DFT results

* FeNi2Zn (space group P4/mmm): r2SCAN + spin-orbit coupling magnetic anisotropy constant -0.26 MJ/m³, magnetic anisotropy energy -0.025 meV per magnetic atom
* Ni3Cu (space group Pnma): r2SCAN + spin-orbit coupling magnetic anisotropy constant 0.13 MJ/m³, magnetic anisotropy energy 0.012 meV per magnetic atom, magnetic anisotropy field 0.62 T, magnetic hardness parameter 0.75, bound on the energy product 59 kJ/m³
* CoIrGa2 (space group Fm-3m): r2SCAN + spin-orbit coupling magnetic anisotropy constant -7.12 MJ/m³, magnetic anisotropy energy -2.3 meV per magnetic atom
* Sc2MgTi (space group P4/mmm): r2SCAN + spin-orbit coupling magnetic anisotropy constant 0.017 MJ/m³, magnetic anisotropy energy 0.0093 meV per magnetic atom
* Mg2Co3Sb (space group R-3m): r2SCAN + spin-orbit coupling magnetic anisotropy constant 1.27 MJ/m³, magnetic anisotropy energy 0.24 meV per magnetic atom
* CrNi2Rh5 (space group I4/mmm): r2SCAN + spin-orbit coupling magnetic anisotropy constant 1.24 MJ/m³, magnetic anisotropy energy 0.27 meV per magnetic atom
* Mn2FePt (space group I-4m2): r2SCAN + spin-orbit coupling magnetic anisotropy constant 6.56 MJ/m³, magnetic anisotropy energy 0.75 meV per magnetic atom, magnetic anisotropy field 28 T, magnetic hardness parameter 4.81, bound on the energy product 71 kJ/m³
* HfZr3Co8 (space group R3m): r2SCAN + spin-orbit coupling magnetic anisotropy constant 0.27 MJ/m³, magnetic anisotropy energy 0.035 meV per magnetic atom, magnetic anisotropy field 1.2 T, magnetic hardness parameter 1.03, bound on the energy product 64 kJ/m³